Simulation summary

Hf diffusion along the coincidence interface of Cu(111) with bcc Ta(110), matched at 14:10 surface cells, rotated by 10.2°, Ta strained by 3.1% and -2.7% by PBEsol (remark: the same calculation in r2SCAN missed its lab check; an idealized interface) => E(substitutional Hf) − E(most stable Hf state there) 0.00 eV, relative energy of the substitutional Hf–vacancy pair on Cu sites, referenced to the most stable Hf state there 0.02 eV
hafnium diffusion along the (10$\bar{1}$2)[1$\bar{2}$10] symmetric tilt grain boundary in hexagonal close-packed ruthenium by r2SCAN (remark: this method missed its lab check) => E(substitutional Hf) − E(most stable Hf state there) 0.00 eV, relative energy of the substitutional Hf–vacancy pair on Ru sites, referenced to the most stable Hf state there 1.24 eV